We ran r2SCAN+D3(BJ) on Pt$_2$HfS$_6$ in C2/m and found that its ΔH$_f$ is -0.9 eV per atom. We ran AM05 on Ga2Al5P7 in Imm2 (remark: doubtful: it includes the strain energy of another functional's geometry) and found that its ΔH$_f$ is -0.5 eV per atom. We ran r2SCAN meta-GGA on La2TiNbGe2 in P-4m2 and found that its ΔH$_f$ is -0.7 eV per atom. We ran MS-B86bl on Pb3Sn2SeTe4 in I4mm (remark: doubtful: it includes the strain energy of another functional's geometry) and found that its ΔH$_f$ is -0.3 eV per atom.